Q: What does DFT-PBEsol give for orthorhombic Mn2IrCo2AuAl2 (#74)?
A: The electronic density of states near the Fermi level (within about 0.4 eV) is 0.492 states/eV per atom, the spin polarization P close to the Fermi level is 21.70 % and the maximum local spin moment is 3.291 Bohr magnetons.

Q: What does DFT (r2SCAN) give for hexagonal Hf3C2Sb (#194) ((0001) in-plane biaxial strain of +0.75%)?
A: The electronic density of states near the Fermi level (within about 0.4 eV) is 0.335 states/eV per atom, the elastic strain energy is 1.877 meV per atom and the average in-plane stress (σxx + σyy)/2 (tensile > 0) is 2.490 GPa.

Task: estimate the hybrid DFT (HSE06) result for orthorhombic Ba2SrZn3In9 (#42).
Answer: electronic density of states near the Fermi level (within about 0.4 eV) 0.285 states/eV per atom

Q: What does r2SCAN+D3(BJ) give for TaWS2Te2 (P3m1) (-1.2% biaxial strain in the (0001) plane) (remark: doubtful: the average over energy may be far from the value at the Fermi level itself, and can even change the other way)?
A: The electronic density of states near the Fermi level (within about 0.4 eV) is 0.486 states/eV per atom.

Q: What does hybrid DFT (HSE06) give for Hf3Ti3Ru4Ir2 (P4/mmm)?
A: The electronic density of states near the Fermi level (within about 0.4 eV) is 0.464 states/eV per atom.

Q: What does DFT (r2SCAN) give for NiSeS (P213)?
A: The electronic density of states near the Fermi level (within about 0.4 eV) is 0.682 states/eV per atom.

Q: What does DFT (r2SCAN) give for rhombohedral Y3MnFeSb3O14 (#166)?
A: The electronic density of states near the Fermi level (within about 0.4 eV) is 0.131 states/eV per atom, the spin polarization P close to the Fermi level is -95.26 % and the maximum local spin moment is 4.520 Bohr magnetons.

Q: What does DFT-PBEsol give for cubic Mo15Ru (#221) (at the lattice parameters of Ta15Ru)?
A: The electronic density of states near the Fermi level (within about 0.4 eV) is 0.911 states/eV per atom.

Q: What does DFT (r2SCAN) give for rhombohedral Ti4Ru3 (#148) (at the lattice parameters of Ti4Co3)?
A: The electronic density of states near the Fermi level (within about 0.4 eV) is 0.639 states/eV per atom.

Q: What does DFT (r2SCAN) give for tetragonal Ti2Co8Zn3InGa2 (#139)?
A: The electronic density of states near the Fermi level (within about 0.4 eV) is 0.415 states/eV per atom.

Q: What does DFT-PBEsol give for orthorhombic V5CrMn6 (#71)?
A: The electronic density of states near the Fermi level (within about 0.4 eV) is 0.706 states/eV per atom.

Task: estimate the DFT-PBEsol result for monoclinic Pb5Se5S (#12).
Answer: electronic density of states near the Fermi level (within about 0.4 eV) 0.539 states/eV per atom

Q: What does SCAN give for trigonal TaTi4S7Se3 (#156) (at the lattice parameters of TaSn4S7Se3)?
A: The electronic density of states near the Fermi level (within about 0.4 eV) is 0.580 states/eV per atom.

Task: estimate the DFT (r2SCAN) result for YSiGe (P6/mmm).
Answer: electronic density of states near the Fermi level (within about 0.4 eV) 0.503 states/eV per atom

Q: What does DFT-PBEsol give for Nb15In (Pm-3m) (+1.5% shear strain between [001] and [110])?
A: The electronic density of states near the Fermi level (within about 0.4 eV) is 1.090 states/eV per atom, the elastic strain energy is 0.356 meV per atom and the shear stress τ is 0.445 GPa.

Task: estimate the DFT (LDA) result for trigonal Hf3Zr2TaN6 (#156).
Answer: electronic density of states near the Fermi level (within about 0.4 eV) 0.284 states/eV per atom